| crystal | case | theory | remark | result |
|---|---|---|---|---|
| 2H-MoTe<sub>2</sub> (P63/mmc) substitutionally doped with fluorine to 2.6×10²⁰ cm⁻³ (1% of the tellurium sites) | bulk layered crystal, periodic array of neutral dopants, at the undoped r2SCAN+rVV10 lattice, site symmetry m, no spin-orbit coupling | r2SCAN on r2SCAN+rVV10 geometries | not checked against measurements; another form is close in energy, and other methods may prefer it | M<sub>tot</sub> per dopant 1 μB; atom-resolved magnetic moment M(F) 0.03 μB; magnetic moment on the atoms neighboring F 1.01 μB |
| InAs (space group F-43m) doped with Pb to 1.1×10²¹ cm⁻³ (6.25% substitution of In) | periodic array of neutral dopants, at the undoped r2SCAN+rVV10 lattice, no spin-orbit coupling | HSE06 on r2SCAN geometries | not checked against measurements; unreliable, as the coarse k-mesh may polarize the carriers falsely; its carriers are neither clearly free nor bound | M<sub>tot</sub> per dopant 0.50 μB; atom-resolved magnetic moment M(Pb) 0.07 μB; magnetic moment on the atoms neighboring Pb 0.19 μB |